Computed values

the reaction IrCp(CO)2(g) + 9/5 N2H4(g) → Ir(s) + 18/5 HCN(g) + 2 CO(g) + 3/2 H2(g) + 7/5 CH4(g) was studied in RPBE//rev-vdW-DF2 (remark: this method missed its lab check, putting depositions too far uphill), where its electronic reaction energy ΔE_r equals 2.64 eV, its free energy of reaction, ΔG_r, at 200 °C and a partial pressure of 1 bar for each gas equals -2.16 eV, its free energy of reaction, ΔG_r, at 300 °C and a partial pressure of 1 bar for each gas equals -2.99 eV and its free energy of reaction, ΔG_r, at 400 °C and a partial pressure of 1 bar for each gas equals -3.82 eV.
An O atom (bonded to 2 In and 1 Zn; 3.57 Å from the defect) at an O vacancy holding one H (charge -1; as H on metal; the missing O was bonded to 1 In, 2 Ga and 1 Zn; nearest metals Ga at 1.8 Å, Ga at 2.2 Å, In at 2.5 Å, Ga at 3.0 Å and Zn at 3.2 Å) in amorphous In-Ga-Zn oxide (In:Ga:Zn = 3:2:1) was studied in LAK on r²SCAN geometries (remark: such values missed their lab check; a learned potential made the glass; it may ionize in a larger cell; metals trap two of the electrons, and in HSE06 such forms are almost never as stable as charge +1; includes a lasting rearrangement of the glass), where its ¹⁷O C_Q equals 4.49 MHz.
R3m InGaZnO4 with 11.1% of the Zn atoms replaced by Sc (1.4×10²¹ cm⁻³) (periodically doped crystal, Ga and Zn segregated by layer, neutral dopants, cell held at the pristine r2SCAN size and shape, no spin-orbit interaction) was studied in LAK on r²SCAN geometries (remark: not checked against measurements), where its number of free electrons per dopant atom equals 1.
An O atom (bonded to 1 O at 1.44 Å and 2 Hf at 2.23 to 2.25 Å; 2.8 Å from the defect's centre; 1.2 Å into the amorphous HfO2 from the interface) at In on Hf's site (charge +1; 0.6 Å into the amorphous HfO2 from the interface) in a stack of amorphous InGaZn4O7 with an amorphous HfO2 overlayer was studied in r²SCAN ΔSCF on HSE06 geometries (remark: atoms' shifts narrowly missed their lab check; one small model of the interface; includes a wider rearrangement of the stack), where its E_B(O 1s, with defect) − E_B(O 1s, same atom without defect) equals 1.97 eV.
Within r²SCAN+rVV10 + harmonic transition-state theory on rescaled r²SCAN geometries and vibrations, S migration by the interstitial mechanism in TiAl3 (I4/mmm) (in the fastest direction, within the (001) plane) (remark: not checked against measurements; one saddle of the network is mostly a move of host atoms, with an assumed prefactor; most of the impurity would be trapped at vacancies, so a measured diffusivity would be lower) is found to have a base-10 logarithm of the diffusivity D (m²/s) at 100 °C of -14.8, a base-10 logarithm of the diffusivity D (m²/s) at 400 °C of -11.0, a base-10 logarithm of the diffusivity D (m²/s) at 800 °C of -9.3, a diffusion E_a (local Arrhenius slope, 400 °C) of 0.63 eV and a log10 of the diffusion pre-exponential factor D_0 (m²/s) at 400 °C of -6.3.
Within LDA + Kubo-Greenwood on PBEsol geometries, randomly distributed substitutional Hf on Mo sites in molybdenum (Im-3m) (12.0 defects per 100 lattice sites, static lattice, directionally averaged) is found to have a ρ_res of 11.0 μΩ-cm and a concentration-normalised residual resistivity of the defects of 0.92 μΩ cm per % of sites.
Within HISS, a vacancy–H defect pair (V_O–H_i) in hafnium zirconate (Pc) (at an O site coordinated by 2 Hf and 1 Zr (mean distance 2.11 Å), magnetic moment 1 μB in charge state +2 and 0 μB in charge state +1, metastable configuration in charge state +2) (remark: one charge is never the lowest (negative U); the pair isn't bound at some charges; the host itself traps this carrier about as well; this method missed its lab check) is found to have an ε(2+/+) − E_v of 0.81 eV and an E_c − ε(2+/+) of 5.68 eV.
tungsten monocarbide (P-6m2) (WC prototype, tensile loading in the [2-1-10] direction at fixed hydrostatic pressure P = 4 GPa, other stresses relaxed, stress and strain referenced to equilibrium at P) was studied in DFT (r2SCAN), where its interatomic distance of the most elongated W-C neighbor pair at 0% strain in tension equals 2.192 Å, its interatomic distance of the most elongated W-C neighbor pair at 1% strain in tension equals 2.198 Å, its interatomic distance of the most elongated W-C neighbor pair at 2.5% strain in tension equals 2.207 Å, its interatomic distance of the most elongated W-C neighbor pair at 5% strain in tension equals 2.224 Å, its interatomic distance of the most elongated W-C neighbor pair at 7.5% strain in tension equals 2.242 Å and its interatomic distance of the most elongated W-C neighbor pair at 10% strain in tension equals 2.261 Å.
the dissociation of adsorbed H2 into 2 H adatoms on Ru(0001) with C2H5 preadsorbed at 5.9 nm⁻² (slab area 1.02 × 10⁻¹⁴ cm² per cell) was studied in rev-vdW-DF2 (remark: this method missed its lab check on clean surfaces' barriers; no saddle, as the path falls straight to the products; the top lies below the separated reactants or products), where its ΔE from the separately adsorbed products to the top of the proposed path equals 1.06 eV.
the reaction SiCl* → Cl* + Si* on Ru/Si-terminated CsCl-type RuSi(110) precovered with 6.2 P per nm² (slab area 0.97 × 10⁻¹⁴ cm² per cell) was studied in harmonic transition-state theory on optB88-vdW//rev-vdW-DF2 (remark: the same calculation in rev-vdW-DF2 missed its lab check on clean surfaces' barriers; the barrier may be too high, as the path starts above the reactants' lowest state; the surface itself rearranges), where its log10(k_1/s⁻¹), forward step, T = 200 °C equals 7.0, its log10(k_1/s⁻¹), forward step, T = 300 °C equals 8.1 and its log10(k_1/s⁻¹), forward step, T = 400 °C equals 8.8.
cluster of 5 Ti atoms on Pt(111) (lowest-energy flat-lying configuration) was studied in r²SCAN+rVV10 (remark: the program warned about an electronic state), where its shortest Ti-Ti internuclear distance in the cluster equals 2.96 Å, its shortest interatomic distance to Pt in the surface equals 2.33 Å, its cluster net charge from Bader analysis equals 5.29 e, its net spin magnetisation of the cluster by Hirshfeld partitioning equals 0.3 Bohr magnetons and its adhesion energy relative to the free cluster frozen in its supported geometry (positive = bound) equals 22.30 eV.
The band of the bend of OH bonded to Hf and Si (one mode per cell) at the reacting site before the step O-HfCl3* + MeNH2 → O-HfCl2(NHMe)* + HCl (earlier: HfCl4 binds at O-H and loses Cl as HCl) on α-cristobalite SiO2(101) with 4.9 single silanols per nm² (1.6 nm² cell) was studied in r²SCAN+rVV10 (remark: such values missed their lab check in r2SCAN+rVV10), where its harm. freq. equals 1136 cm⁻¹ and its harmonic vibrational frequency upon H-to-D isotopic substitution equals 870 cm⁻¹.
A surface N atom (bonded to 3 Ti, and to Al of the adsorbate; level with the adsorbate-free surface's top heavy atom) beside the adsorbed product of the step N-H* + AlCl3 → N-AlCl2* + HCl on TiN(111), with a full layer of NH in the places of the next N (coverage 1.08 per nm²) was studied in r²SCAN+rVV10 (remark: an idealized termination; the product may have lower forms), where its shortest N–Ti bond length equals 1.97 Å, its d_max(N–Ti) equals 2.07 Å and its N(surface)-Al(adsorbate) bond distance equals 1.86 Å.
An O atom (bonded to 2 In and 2 Zn; 3.22 Å from the defect) at an O vacancy holding one H (charge +1; as H on metal; the missing O was bonded to 4 Zn; nearest metals Zn at 1.9 Å, Zn at 2.0 Å, Zn at 2.1 Å, Zn at 2.1 Å and Zn at 3.5 Å) in amorphous In-Zn mixed oxide with a molar In-to-Zn ratio of 1:5 was studied in DFT (r2SCAN) (remark: such values missed their lab check; a learned potential made the glass), where its ¹⁷O C_Q equals 2.79 MHz and its quadrupole asymmetry parameter η equals 0.34.
Au_6 on clean RuO2(110) (unreacted adsorbed state) was studied in DFT-PBEsol (remark: the same calculation in r2SCAN+rVV10 missed its lab check; the slab's magnetism may be an artefact), where its E_upright/heaped − E_flat equals -0.18 eV.
bond scission in adsorbed SiHSiH to give 2 SiH* on Rh(100) was studied in harmonic transition-state theory on optB88-vdW//rev-vdW-DF2 (remark: the same calculation in rev-vdW-DF2 missed its lab check on barriers), where its 300 °C reverse rate constant per site at unit coverages, log10(k/s⁻¹) equals 3.1.
the reactant complex of the gas-phase protolysis NbCl4F + HF → NbCl3F2 + HCl (singlet) was studied in ωB97X-D3(BJ), where its d(Nb–Cl) for the bond broken by the reaction equals 2.35 Å, its MBO of the Nb–Cl bond that breaks in the reaction equals 0.99, its d(H–F) for the bond broken by the reaction equals 0.94 Å, its MBO of the H–F bond that breaks in the reaction equals 0.90, its distance between the Nb and F atoms that become bonded in the reaction equals 2.46 Å and its Mayer bond order (MBO) of the Nb–F bond created during the reaction equals 0.22.
Within r²SCAN+rVV10, bare InP(110) following iodine adsorption, 10.9 × 10¹⁴ cm⁻² I added (periodic surface cell, 1.47 nm² in area) (remark: a rebuilt layer, which a real surface needn't reach; from a provisional projection) is found to have an avg. ICOHP (In–P back bonds, intact), before modification, surface In binding 1 added I of -4.36 eV and an avg. ICOHP (In–P back bonds, intact), after modification, surface In bound to 1 added I of -4.12 eV.
Within DD-RSH-CAM, vanadium substituting for Al in normal spinel magnesium aluminium oxide is found to have a nearest-neighbour distance d_NN of V (neighbour: O), charge -1 of 2.09 Å and a V dopant offset from the lattice site at q = -1 of 0.00 Å.
a stepped Ta(110) surface with a single Pt adatom at a close-packed step was studied in transition-state theory on r²SCAN+rVV10 with PBEsol's prefactor (remark: this method missed its lab check on barriers; the program warned about an electronic state; the slab's magnetism may be an artefact), where its rate constant k(25 °C) per path for descent of the step by hopping equals 7.6e-09 s⁻¹, its rate constant k(100 °C) per path for descent of the step by hopping equals 8.7e-05 s⁻¹, its rate constant k(250 °C) per path for descent of the step by hopping equals 3.7 s⁻¹ and its rate constant k(400 °C) per path for descent of the step by hopping equals 1300 s⁻¹.
The reaction O-H* + Si(OEt)4 → O-Si(OEt)3* + EtOH (first ligand exchange) on hydroxyl-terminated α-Al2O3(0001), 15.3 bridging OH per nm² (slab model with a 1.37 nm² lateral cell) was studied in transition-state theory on r²SCAN+rVV10 (remark: this method missed its lab check on barriers; a lower path may exist), where its log₁₀ of the first-order rate constant for reaction from the adsorbed state, in s⁻¹, at 100 °C equals 1.1, its log₁₀ of the first-order rate constant for reaction from the adsorbed state, in s⁻¹, at 200 °C equals 3.6, its log₁₀ of the first-order rate constant for reaction from the adsorbed state, in s⁻¹, at 300 °C equals 5.2 and its log₁₀ of the first-order rate constant for reaction from the adsorbed state, in s⁻¹, at 400 °C equals 6.3.
The reaction O-SnI3* + H2O → O-SnI2(OH)* + HI (co-reactant's ligand exchange; following O-H* + SnI4 → O-SnI3* + HI; the grafted Sn is bonded to one O and one OH of the surface) on hydroxylated bixbyite In2O3(111), OH_br density = 3.4 nm⁻² (br = bridging) (slab model with a 1.78 nm² lateral cell) was studied in transition-state theory on rev-vdW-DF2//r²SCAN+rVV10 (remark: r2SCAN+rVV10 missed its lab check on barriers; a higher saddle may lie on the way; a lower path may exist; the barrier may be largely the molecule's release from another site; the products lie above the transition state), where its log₁₀ of the first-order rate constant for reaction from the adsorbed state, in s⁻¹, at 400 °C equals 3.2.
gaseous TaO(NH2)3 (name: triamidooxotantalum) was studied in G0W0@ωB97X-D3(BJ)//ωB97X-D3(BJ) (remark: not checked against measurements), where its E_B of occupied level 7 (numbered from the HOMO, degenerate levels grouped) equals 16.5 eV, its E_B of occupied level 8 (numbered from the HOMO, degenerate levels grouped) equals 26.0 eV and its E_B of occupied level 9 (numbered from the HOMO, degenerate levels grouped) equals 26.4 eV.
Within HSE06+rVV10 on r²SCAN+rVV10 geometries, one Cr atom on free-standing pristine monolayer 1H-WSe2, at 6% biaxial tension (as-landed position, N_sheet = 81 with PBC) (remark: the spin state depends on the k-mesh) is found to have a top filled electronic level, measured from the vacuum level on the side where the atom sits of -4.50 eV and a lowest unoccupied eigenvalue aligned to the electrostatic vacuum potential on the atom's side of -4.19 eV.
Within r²SCAN+rVV10//rev-vdW-DF2, the reaction Si2H6* → SiH3SiH2* + H* on Ni/Si-terminated NiSi(111) precovered with 1.9 Me-amd per nm² (1.54 nm² cell, Me-amd: N,N'-dimethylacetamidinate) (remark: the same calculation in rev-vdW-DF2 missed its lab check on clean surfaces' barriers; an adsorbed state may be short-lived; the layer rearranges into a higher form than its reference, and a lower one may exist; the search may have missed a lower arrangement of the layer; getting through the layer probably has a higher barrier) is found to have an activation energy (E_a) relative to the adsorbed reactant state of 0.07 eV.
Within r²SCAN+rVV10, rock-salt AlN co-doped with 4.17 at.% Sr and 4.17 at.% Hf (cation basis) (no applied stress, one SQS realization with cell contents Al44Sr2Hf2N48) is found to have an Al effective coordination number of 5.8, an average length of bonds to Al of 2.037 Å, a Hf effective coordination number of 6.0, an average length of bonds to Hf of 2.145 Å, a Sr effective coordination number of 6.0 and an average length of bonds to Sr of 2.310 Å.
A self-supporting film (orientation (10-10), thickness 1.13 nm) of vanadium disilicide (P6_222) (17 atomic planes thick, silicon outermost on each side, initially 0.64 Å from the silicon plane beneath, conduction along [1-210] at 300 K) was studied in PBEsol on rescaled r²SCAN geometries (remark: not checked against measurements; functionals differ widely on its moments), where its ballistic conductance per unit width for a Fermi level shift of -0.2 eV equals 4.67 G₀/nm, its ballistic conductance per unit width for a Fermi level shift of -0.1 eV equals 4.18 G₀/nm, its ballistic conductance per unit width for a Fermi level shift of +0.1 eV equals 4.15 G₀/nm and its ballistic conductance per unit width for a Fermi level shift of +0.2 eV equals 4.80 G₀/nm.
a shorted BaTiO3-based FeCAP (P4mm phase, (001) orientation) with Pt(001) electrodes (17 cation planes thick, ending in BaO, fcc Pt strained to fit the film, abrupt single-domain model, with Sr in place of all the outermost cations at its top interface, polarized toward the top interface, at the interface that the polarization points toward) was studied in r²SCAN+rVV10 (remark: not checked against measurements), where its areal density of contacts between strontium in the film and platinum in the electrode equals 6.4 per nm², its shortest Sr(film)–Pt(electrode) distance equals 2.97 Å and its average Sr–Pt contact length (Sr in the film, Pt in the electrode) equals 2.97 Å.
Within r²SCAN ΔSCF on r²SCAN+rVV10 geometries, a C atom (bonded to 3 H and C; one of 6 alike) of intact adsorbed SiH2(NHtBu)2 on bare Si(100), with buckled dimers (p(2×2)) (coverage 0.42 per nm²) (remark: its lab check passed, but had no case like this; at best metastable, as a reacted form is lower) is found to have a C 1s BE (vs. E_vac of the adsorbate-free surface, one-point calibration to experiment) of 289.62 eV.
Within DFT (r2SCAN), vacancy-mediated migration of Ge in titanium diboride (P6/mmm) (Ti-site substitutional–vacancy pair, vacancy also on the Ti site) (remark: not checked against measurements; activation energies built on it missed their lab check) is found to have an E_m in the (001) plane of 4.91 eV, an upper bound on the barrier to 3D long-range migration, E_m of 8.53 eV and a peak energy of the highest impurity–vacancy exchange step, measured from the most strongly bound impurity–vacancy pair of 4.91 eV.
Within DD-RSH-CAM, Pt substituting for Al in GaAlSb2 (P-4m2) (alloy with an ordered atomic arrangement) (remark: may be too deep) is found to have a PL band width W(300 K) for electron capture by the 0 state of 0.21 eV.
Within optB88-vdW//rev-vdW-DF2, the reaction Zr(cyclo[C(CH2)CHCHCHCH])(MeCp)* → Zr(MeCp)* + cyclo[C(CH2)CHCHCHCH]* on Al-terminated D023-ZrAl3(110) (remark: the same calculation in rev-vdW-DF2 missed its lab check; only an estimate, as no saddle converged) is found to have an activation energy (E_a) relative to the adsorbed reactant state of 0.71 eV.